Simulation summary

- hydroxylated β-Ga2O3(010), with 5.8 terminal OH and 5.8 bridging OH per nm², surface O atom (bonded to 2 Ga, and to Al of the adsorbate; 1.8 Å below the adsorbate-free surface's top heavy atom) beside the adsorbed product of the step O-H* + AlMe2(OiPr) → O-AlMe(OiPr)* + CH4, coverage 0.73 per nm²: r2SCAN+rVV10 (remark: the product may have lower forms) shortest O–Ga bond length 1.81 Å, longest O–Ga bond 1.93 Å, d(O–Al_ads) 1.81 Å
- amorphous InGaZnO4 with 6.9 OH groups/nm², surface O atom (bonded to 2 Ga and In, and to In of the adsorbate; 2.7 Å below the adsorbate-free surface's top heavy atom) beside the adsorbed product of the step O-InCl2* + H2O → O-InCl(OH)* + HCl (earlier: InCl3 monomer binds at O-H and loses Cl as HCl), surface concentration Γ = 0.86 nm⁻²: r2SCAN+rVV10 (remark: one small patch, and a learned potential made the glass; the surface is metastable, as it has a lower form; the product may have lower forms) shortest O–Ga bond length 1.91 Å, longest O–Ga bond 1.95 Å, internuclear distance of the oxygen-indium bond 2.14 Å, d(O–In_ads) 2.28 Å